Within DFT-HSE06, Cs2LiAgBrCl3 (space group Pmm2, no. 25) is found to have an energy of formation of -1.65 eV per atom.
Within DFT (LDA), a nanosheet of ZrSnS2Te2 (space group Pm, no. 6) (1 layer) (remark: doubtful: it includes the strain energy of another functional's geometry) is found to have an energy of formation of -0.73 eV per atom.
W2Co2NiRh (space group C2) was studied in r2SCAN+rVV10 (remark: doubtful: it includes the strain energy of another functional's geometry), where its energy of formation equals 0.09 eV per atom.
Sn5SiC2 (space group Pm) was studied in DFT-HSE06 (remark: doubtful: it includes the strain energy of another functional's geometry), where its energy of formation equals 0.73 eV per atom.
Ba2CuAg3O4 (space group C2/m, no. 12) was studied in MACE-MPA-0 (machine-learned potential), where its energy of formation equals -1.28 eV per atom.
Within DFT-HSE06, Fe5Pt4Ni (space group Pmmm, no. 47) (remark: doubtful: it includes the strain energy of another functional's geometry) is found to have an energy of formation of -0.43 eV per atom.
Mg2Ni3O8 (space group C2/m, no. 12) was studied in DFT-HSE06, where its energy of formation equals -1.39 eV per atom.
Within MACE-MPA-0 (machine-learned potential), ZrAu2 (space group I4/mmm, no. 139) is found to have an energy of formation of -0.58 eV per atom.
Within DFT-PBEsol, MnCo2Al3 (space group P4/mmm, no. 123) is found to have an energy of formation of -0.49 eV per atom.
Within PET-OMat-S (machine-learned potential), Zr4AuGa (space group P4/mcc, no. 124) is found to have an energy of formation of -0.41 eV per atom.
Zr3SiGe2 (space group C2/c, no. 15) was studied in TPSS (remark: doubtful: it includes the strain energy of another functional's geometry), where its energy of formation equals -0.92 eV per atom.
K2In2I5Br (space group P1, no. 1) was studied in SCAN+rVV10 (remark: doubtful: it includes the strain energy of another functional's geometry), where its energy of formation equals -1.22 eV per atom.
Within DFT-r2SCAN, SrAu4ZnIn (space group I-4m2, no. 119) is found to have an energy of formation of -0.49 eV per atom.
Within DFT-PBEsol, Nb3VO10 (space group Pm) (remark: doubtful: it includes the strain energy of another functional's geometry) is found to have an energy of formation of -2.56 eV per atom.
Y3Sc3RhPb2 (space group P-62m) was studied in r2SCAN+rVV10 (remark: doubtful: it includes the strain energy of another functional's geometry), where its energy of formation equals -0.67 eV per atom.
Sc2NiCu6 (space group C2/m, no. 12) was studied in DFT-HSE06 (remark: doubtful: it includes the strain energy of another functional's geometry), where its energy of formation equals -0.16 eV per atom.
Ba2CaB2S6 (space group C2/m, no. 12) was studied in r2SCAN-L (remark: doubtful: it includes the strain energy of another functional's geometry), where its energy of formation equals -1.59 eV per atom.
Cd4Hg4TeS7 (space group P1, no. 1) was studied in DFT-HSE06, where its energy of formation equals -0.46 eV per atom.
Within r2SCAN+rVV10, Tl2MnSiSe4 (space group I-42m, no. 121) (remark: not the ground state; doubtful: it includes the strain energy of another functional's geometry) is found to have an energy of formation of -0.64 eV per atom.
Within DFT (LDA), Ag3ZnIn8 (space group Pm-3m, no. 221) (remark: doubtful: it includes the strain energy of another functional's geometry) is found to have an energy of formation of -0.02 eV per atom.
Rh3Co7 (space group P-6m2, no. 187) was studied in PET-OMat-S (machine-learned potential), where its energy of formation equals 0.04 eV per atom.
Within PET-OMat-S (machine-learned potential), Mg2YPd (space group Cmcm, no. 63) is found to have an energy of formation of -0.52 eV per atom.
Within rMS-RPBEl, Ni3Au2In2 (space group R-3m, no. 166) (remark: doubtful: it includes the strain energy of another functional's geometry) is found to have an energy of formation of -0.05 eV per atom.
Within rVV10, WCl3Br (space group Immm, no. 71) is found to have an energy of formation of -0.99 eV per atom.
VCo3Se4 (space group P-43m) was studied in DFT-r2SCAN, where its energy of formation equals -0.33 eV per atom.
Within DFT-PBEsol, Ta2RuNiSn2 (space group I-42d) is found to have an energy of formation of -0.25 eV per atom.
TaNbW2 (space group Fm-3m) was studied in DFT-PBEsol, where its energy of formation equals -0.07 eV per atom.
Zr6MnSn2 (space group P-62m, no. 189) was studied in DFT-HSE06, where its energy of formation equals -0.20 eV per atom.
RbKCaH4 (space group I4mm, no. 107) was studied in DFT-HSE06, where its energy of formation equals -0.36 eV per atom.
Within PET-OMat-S (machine-learned potential), FePtNi6 (space group P-6m2, no. 187) is found to have an energy of formation of -0.05 eV per atom.
Within rVV10, a nanosheet of VSe5 (space group Cmcm, no. 63) (1 layer) is found to have an energy of formation of -0.20 eV per atom.
Within DFT-PBEsol, SrCaTi2O6 (space group I-42m) is found to have an energy of formation of -3.26 eV per atom.